Simulation summary

Crystal  Space group  Case  experiment  Theory  Result
Ca3Hf2TaN6(100) slab  C2/m, no. 12  20.8-Å-thick slab  -  SOGGA  density of states N(E) averaged over approximately E_F ± 0.2 eV 0.158 states/eV per atom
AuAg3In8  Pm-3m  -  -  r2SCAN  density of states N(E) averaged over approximately E_F ± 0.4 eV 0.341 states/eV per atom
MnAl12  Im-3, no. 204  -  a = 7.5 Å (1/0 cubic approximant)  r2SCAN  cell length a 7.415 Å
Y2Sc2GaN5  R-3m, no. 166  Pb-on-Sc substitution, on 1 of 6 sublattice sites  -  HSE06  calculated max. energy gap near E_F 0.911 eV; calculated ε(lowest unoccupied) − ε(highest occupied) 0.000 eV